Calculated properties

Crystal, Symmetry, Theory, Theoretical insulating-spin bandgap [eV]
Cs2Tl3OsO6, "C2/m, #12", r²SCAN, 1.34
Ba4AuSe3, Pm-3m, r2SCAN+rVV10, 2.52
CuNiPtS4, "Imma, #74", r²SCAN, 0.65
NaAmTiO4, "P21/m, #11", r²SCAN, 3.18
Ba3EuF10, "P-1, #2", r²SCAN, 4.62
CoMn5S8, "F-43m, #216", r²SCAN, 0.75
Ba3YPt2O9, "P-3m1, #164", r²SCAN, 1.34
Na2Li3IrO6, "C2/m, #12", r²SCAN, 1.07
Li2CeAmMo4O16, P-4, r2SCAN+U, 3.76
K3CeU3S8, "R-3m, #166", r2SCAN+rVV10, 3.06
LiNp2F8, C2/m, r²SCAN, 6.56
Ba2Cu3O6, Fmmm, r²SCAN, 1.28
RbNiPu2S4, "Cmcm, #63", r²SCAN, 1.56
Eu2BN2Cl, "R-3m, #166", r²SCAN, 3.27
Mn2AlO6, "P-31m, #162", r2SCAN+U, 2.72
Ce4NbO10, "R-3m, #166", r2SCAN+U, 1.98
Ba2MgSbO6, "R-3m, #166", r²SCAN, 4.48
Li4PaNp3S8, R-3m, r²SCAN, 3.02
Ra3AmTa2O9, "P-3m1, #164", r²SCAN, 4.04
Ba2Pt3SnO12, "Cm, #8", r²SCAN, 2.62
CuRuTeO6, C2/c, r²SCAN, 2.23
UNSe, "P4/nmm, #129", r²SCAN, 0.59
Rb3ZrF8, "I-42m, #121", r²SCAN, 7.38
NaSr2OsO6, "P-1, #2", r²SCAN, 1.79